Simulation summary

[r2SCAN] monoclinic Y2PtZn (P21/m, No. 11): reflectance (450 nm) = 43 %, reflectance (550 nm) = 55 %, reflectance (633 nm) = 60 %, reflectance (650 nm) = 62 %
[r²SCAN+SOC] monoclinic C5H8AgBrN2 (C2/c, No. 15): r2SCAN gap with the coupling = 3.12 eV